First-principles data

Crystal; Space group; Method; Result; expt.
CuMg2GaS4; No. 82; r2SCAN+rVV10; "D_calc 3.16 g/cm^3; E_hull (compound itself excluded from the hull) 50 meV atom⁻¹; cohesion energy 4.04 eV per atom"; -
TlScS2; P-3m1; r2SCAN; "D_calc 5.53 g/cm^3; cohesion energy 4.57 eV per atom"; -
Li3PdNb2O4; No. 166; r2SCAN; "D_calc 5.96 g/cm^3; E_hull (compound itself excluded from the hull) 53 meV atom⁻¹; cohesion energy 5.45 eV per atom; DOS at EF 0.05 per eV per atom"; -
RbV2O5; No. 1; r2SCAN+U; "D_calc 3.21 g/cm^3; E_hull (compound itself excluded from the hull) 67 meV atom⁻¹"; -
LiH2PO4; No. 4; r2SCAN; "D_calc 2.28 g/cm^3; E_hull (compound itself excluded from the hull) 65 meV atom⁻¹; cohesion energy 4.52 eV per atom"; LiH2PO4 (Pna21): density = 2.03 g/cm³
Ca3Mg5Si4O16; Pm; r2SCAN; "D_calc 3.09 g/cm^3; E_hull (compound itself excluded from the hull) 12 meV atom⁻¹; cohesion energy 5.99 eV per atom"; -
Ca2Rh3ZnP4; No. 115; r2SCAN; "D_calc 6.08 g/cm^3; E_hull (compound itself excluded from the hull) 116 meV atom⁻¹; cohesion energy 4.47 eV per atom; DOS at EF 0.29 per eV per atom"; -
S2N2; No. 14; r2SCAN+D4; "D_calc 2.30 g/cm^3; E_hull (compound itself excluded from the hull) 717 meV atom⁻¹"; density = 2.2 g/cm³ (monoclinic)
Ca3YGeSi5; Amm2; r2SCAN; "D_calc 3.29 g/cm^3; E_hull (compound itself excluded from the hull) 28 meV atom⁻¹; cohesion energy 4.33 eV per atom; DOS at EF 0.34 per eV per atom"; -
SmRh3B2; P6/mmm; PBE; "D_calc 9.87 g/cm^3; E_hull (compound itself excluded from the hull) 2 meV atom⁻¹; DOS at EF 0.41 per eV per atom"; -
CrTaO4; No. 109; PBE+U; D_calc 7.34 g/cm^3; -
CoFeVO4; Cm; r2SCAN; "D_calc 5.23 g/cm^3; E_hull (compound itself excluded from the hull) 16 meV atom⁻¹; cohesion energy 5.53 eV per atom"; -